When Sc2GaAl2N5 (R-3m) is calculated with PBEsol, the heat of formation is -1.37 eV atom⁻¹.

When ordered W0.5Mo0.5O3 (P4mm, No. 99) (under an applied pressure of 3 GPa) is calculated with HSE06@PBE, the calculated direct gap Eg,dir is 1.834 eV.

When YIn2GaO6 (R3) (-1% uniaxial strain along [1-100]) is calculated with PET-OMat-S+D3(BJ) (machine-learned potential), the average volume per atom is 12.4 Å^3/atom.

We ran PBE+U on a freestanding sheet of CdNi2Br6 and found that its CBM depth below vacuum is 4.37 eV.

When Ge2N2O (Imm2, No. 44) is calculated with PBE+D3(BJ), the G_Hill is 50.93 GPa, the polycrystalline Young's modulus (Hill) is 123.0 GPa and the energy relative to the Cmc21 phase is 23.24 meV/atom.

We ran r2SCAN on Au2CdSiS4 (I-42m, No. 121) (under an applied pressure of 4 GPa) and found that its calculated direct gap Eg,dir is 0.649 eV.

When FeMnCoNi (Pmmm, No. 47) is calculated with PBE, the DOS within ~0.2 eV of EF is 0.954 states/eV per atom, the average electron speed at the Fermi level is 2.424 10⁵ m/s, the spin polarization near EF is -61.74 % and the largest local spin magnetic moment μ_spin is 3.297 μ_B.

We ran r2SCAN on Al3P2As (P3m1) (remark: doubtful: it includes the strain energy of another functional's geometry) and found that its heat of formation is -0.71 eV atom⁻¹.

We ran PBEsol on B2 PtAl (remark: without LO-TO splitting) and found that its highest optical phonon frequency at Γ is 226 cm-1.

When InScNP (P3m1, No. 156) (under biaxial strain of +2.25% in the (0001) plane) is calculated with GW (G₀W₀@PBE), the calculated direct gap Eg,dir is 2.085 eV.

We ran PW91 on Si7C (P3m1) (+0.8% uniaxial strain along [11-20]) and found that its density of states at the Fermi energy is 0.082 states/eV per atom.

We ran PET-MAD-S 1.6 (machine-learned potential) on Mg3Zn3S5Se (P3m1) (-0.75% uniaxial strain along [11-20]) and found that its E_strain is 0.263 meV/atom and its uniaxial stress (+ tensile, − compressive) is -0.535 GPa.

When NiPd (Pm-3m) is calculated with SevenNet-l3i5 (machine-learned potential) (remark: without LO-TO splitting), the highest optical phonon frequency at Γ is 224 cm-1.

When ordered WGe0.5Si1.5 (Amm2, No. 38) is calculated with AM05, the calculated Eg is 0.00 eV.

We ran PET-MAD-S 1.6 (machine-learned potential) on Nb3Ga (Pm-3m, No. 221) and found that its heat of formation is -0.23 eV atom⁻¹.

When HfGeO4 (Cmmm, No. 65) is calculated with HSE06@PBE, the calculated direct gap Eg,dir is 3.426 eV.